First-principles data

Q: What does LDA on r²SCAN+rVV10 geometries give for an isolated slab with 6 metal-atom layers built from bulk P21/c ZrO2 in the (001) orientation (with 2 × (O replaced by NH) on each face per 27 Å² cell) (remark: not checked against measurements; sensitive to the arrangement of H)?
A: The magnitude of the vacuum-level step across the film is 0.00 eV.

Task: estimate the HSE06 on r²SCAN+rVV10 geometries result for an isolated slab with 6 metal-atom layers built from bulk P21/c HfO2 in the (010) orientation (with 3 H2O taken up on each face per 26 Å² cell) (remark: not checked against measurements; some molecules are loosely bound and turn easily; sensitive to the arrangement of H).
Answer: magnitude of the vacuum-level step across the film 0.02 eV and IP − IP_bare (each from the bulk valence band edge and averaged over both faces) -2.56 eV